Compound  Space group  System  Theory  Remark  Energy change of the overall reaction per etched atom [eV]
fluorinated rutile SnO2(110) surface with F coverage of 9.3 nm⁻²  -  reaction Sn* + 4 F* + 3 SiBr4(g) → Sn vacancy + SnFBr3(g) + 3 SiFBr3(g) at a top Sn atom (originally bonded to 5 O and 1 F), surface unit cell of 1.29 nm²  rev-vdW-DF2//r²SCAN+rVV10  r2SCAN+rVV10 missed its lab check on which materials etch; sensitive to the slab's thickness  1.56
(-111) surface of β-ZrF4  -  reaction Zr* + 4 F* + 2 HI(g) → Zr vacancy + ZrF2I2(g) + 2 HF(g) at a top Zr atom (originally bonded to 6 F), surface unit cell of 1.80 nm²  r²SCAN+rVV10  this method missed its lab check on which materials etch  3.35
GaF3 in its bulk form  R-3c  etch reaction GaF3(s) + CH3CN(g) → GaF3(CH3CN)(g)  ωB97M-V//r²SCAN+rVV10  only r2SCAN+rVV10 has a lab check's verdict  1.55
HfF4 in its bulk form  C2/c  etch reaction HfF4(s) + 4 CH3SH(g) → Hf(SCH3)4(g) + 4 HF(g)  HSE06-D3(BJ)//r²SCAN+rVV10  only r2SCAN+rVV10 has a lab check's verdict  5.62